First-principles data

LAK on r²SCAN geometries run on InGaZnO₄ quenched into the amorphous state at 270 K ps⁻¹, O atom (bonded to 2 Ga and 1 Zn; 3.64 Å from the defect) at an O vacancy (charge +2; the missing O was bonded to 1 In and 2 Zn; nearest metals Zn at 2.6 Å, Zn at 2.7 Å, In at 3.1 Å, Zn at 3.5 Å and Ga at 3.6 Å) (remark: such values missed their lab check; a learned potential made the glass; includes a lasting rearrangement of the glass) finished: nuclear quadrupole coupling constant C_Q of ¹⁷O = 3.87 MHz